Simulation summary

amorphous Ga-Zn oxide (Ga:Zn = 1:1), O atom (bonded to 1 Ga and 3 Zn; 3.61 Å from the defect) at interstitial H (charge -1; as a hydroxyl; nearest metals Ga at 2.2 Å, Ga at 2.4 Å, Zn at 2.4 Å, Zn at 2.6 Å and Zn at 2.7 Å) / r²SCAN (remark: not checked against measurements; a learned potential made the glass; metals trap two of the electrons, and in HSE06 such forms are almost never as stable as charge +1; includes a lasting rearrangement of the glass; without the cell's charged background, about 0.2 eV higher per unit of positive charge; with the core hole its sign may differ) / initial-state O 1s core-level binding energy shift relative to the O average in the defect-free film 0.00 eV / initial-state O 1s core-level binding energy shift relative to the same atom in the defect-free structure -0.09 eV